wurtzite-phase Al0.67Sc0.33N(0001) layer between two aluminum (111) contacts held at the same potential, 8 cation planes thick, ordered alloy with zigzag chains of the rarer cation, fcc Al strained to fit the film, abrupt single-domain model, with 1 N removed and 1 O added for each outermost cation at its top interface, polarized toward the top interface
functional: r2SCAN+rVV10
remark: not checked against measurements
average out-of-plane polar cation–anion displacement in the bulk: 0.50 Å

ferroelectric t-BaTiO3(001) (P4mm) between (001)-oriented chromium plates with no voltage across them, 17 cation planes thick, ending in BaO, bcc Cr strained to fit the film, abrupt single-domain model, polarity named as it started
functional: r2SCAN+rVV10
remark: not checked against measurements
average out-of-plane polar cation–anion displacement in the bulk: 0.14 Å

wurtzite-phase Al0.67Sc0.33N(0001) layer between two platinum (110) contacts held at the same potential, single-domain ordered-alloy slab with 8 cation planes, minority cations forming zigzag chains, fcc platinum strained to fit the slab, atomically abrupt interfaces
functional: r2SCAN+rVV10
remark: not checked against measurements
average out-of-plane polar cation–anion displacement in the bulk: 0.50 Å

shorted MIM structure with ruthenium-terminated RuAl(001) plates and a (001)-oriented P4mm BaTiO3 insulator, thickness 17 cation planes, terminated by TiO2, RuAl in the CsCl structure strained to match the ferroelectric, abrupt junctions, single-domain state
functional: r2SCAN+rVV10
remark: not checked against measurements
average out-of-plane polar cation–anion displacement in the bulk: 0.14 Å

wurtzite-phase AlN(0001) layer between two silver (110) contacts held at the same potential, 8 cation planes in the film, lattice mismatch taken up by straining the fcc silver, sharp-interface monodomain model
functional: r2SCAN+rVV10
remark: not checked against measurements
average out-of-plane polar cation–anion displacement in the bulk: 0.59 Å

metal-ferroelectric-metal stack of (111)-oriented Pca2_1 Hf0.5Zr0.5O2 and V-terminated VN(111) at zero bias, 6 cation monolayers, chemically ordered, rocksalt VN epitaxially strained to the ferroelectric, atomically sharp interfaces, monodomain, P referenced to the Fm-3m fluorite phase
functional: r2SCAN+rVV10
remark: not checked against measurements
average out-of-plane polar cation–anion displacement in the bulk: 0.17 Å